Computed values

| formula | symmetry | system | theory | remark | net magnetization [μB/atom] | expt. |
|---|---|---|---|---|---|---|
| AgCrSe2 | No. 160 | (11-20) face, 3.8 Å thick layer | PBEsol | - | 0.75 | - |
| DyCoSi | No. 62 | (100) face, 3.5 Å thick layer | PBE | - | 1.69 | - |
| Fe3Ni2 | C2/m | (100) surface, 5.8 Å film | PBE | - | 1.95 | - |
| MnPtSb | - | (110)-oriented slab, around 11 angstroms thick, outermost manganese swapped out for rhenium | r2SCAN+rVV10 | - | 1.13 | - |
| NiClI | No. 160 | nanosheet, 1L | LDA | - | 0.58 | - |
| FePt | No. 166 | - | revPBE | - | 1.57 | FePt (L1_0, P4/mmm): saturation moment per atom 1.7 μB (approximate value, magnetometry) |
| Co | Fm-3m | (001) surface, 7.0 Å film | revPBE | - | 1.76 | - |
| HfVO4 | No. 109 | - | PBE | - | 0.17 | - |
| MnSe | No. 225 | (001) face, 13.1 Å thick layer | PBEsol | not the ground state | 2.17 | - |
| PtNi3 | No. 15 | (001) face, 5.5 Å thick layer | LDA | - | 0.64 | - |
| MoNiSi | No. 216 | (110) face, 9.9 Å thick layer | PBE+rVV10L | - | 0.31 | - |
| FeCo3PdNi3 | No. 99 | - | PBE | - | 1.30 | - |
| Al | - | (0001)-oriented slab, around 7 angstroms thick, outermost aluminum swapped out for cobalt | PBE | doubtful | 0.53 | - |
| L12 TiCo3 | No. 221 | (111) face, 6.1 Å thick layer | PBEsol | - | 0.78 | - |
| Cr2SbBr2I | No. 25 | nanosheet, 1L | r2SCAN | - | 1.12 | - |
| MoFe2B4 | No. 71 | (001) face, 12.5 Å thick layer | r2SCAN | - | 0.42 | - |
| NiPO3 | No. 12 | nanosheet, layer count 2 | HSEsol | not the ground state | 0.40 | - |
| VTaO4 | No. 65 | (100) face, 6.6 Å thick layer | LDA | - | 0.27 | - |
| CoCuAl2 | No. 123 | - | r2SCAN | - | 0.18 | - |
| Fe3Co2 | - | (0001)-oriented slab, around 8 Å thick, {111} surface in the parent cubic setting | PBEsol | - | 2.28 | - |
| FePdNi | No. 44 | - | LDA | - | 1.23 | - |
| FeCoNi | No. 156 | (11-20) face, 6.3 Å thick layer | PW91 | - | 1.76 | - |
| Na2CoSnO4 | C2/m | - | r2SCAN | - | 0.38 | - |
| Au2CoSn | No. 99 | - | LDA | - | 0.21 | - |
| Mn2SiGe | No. 4 | (001) face, 9.2 Å thick layer | r2SCAN | - | 1.33 | - |
| O1-CoO2 | No. 164 | nanosheet, layer count 3 | PBE+D3(BJ) | - | 0.32 | - |
| rutile VO2 | No. 136 | (100) face, 6.8 Å thick layer | PBE | - | 0.33 | - |
| VAlO3 | No. 148 | (0001) face, 4.5 Å thick layer | PBEsol | - | 0.40 | - |
| VNbO4 | No. 44 | (100) face, 6.0 Å thick layer | PBEsol | - | 0.33 | - |
| RuCoNi | No. 156 | (11-20) face, 6.4 Å thick layer | vdW-DF-cx | doubtful | 0.71 | - |
| Cs2TiPCl | No. 187 | (11-20) face, 4.3 Å thick layer | r2SCAN | - | 0.40 | - |
| CrMnSe2 | No. 164 | (10-10) face, 9.9 Å thick layer | PBE | not the ground state | 1.95 | - |